Ga3AlPAs3 (Pmm2, orthorhombic) (+0.5% biaxial strain in the (001) plane) was studied in PBEsol, where its average volume per atom equals 22.2 Å^3/atom.
Ni4Au (R-3m, rhombohedral) (at 2 GPa) was studied in HSEsol (remark: doubtful: the cell isn't fully relaxed), where its average DOS within approximately ±0.2 eV of the Fermi level equals 0.444 states/eV per atom, its degree of spin polarisation around EF equals -54.06 % and its maximum atom-resolved spin moment equals 1.008 μ_B.